First-principles data

SnGeO2 (space group P4/nmm), -0.75% biaxial strain in the (001) plane; HSE06@PBE; computed energy band gap: 1.4 eV
AlYSc2O6 (space group R32); DFT-PBE; computed energy band gap: 3.4 eV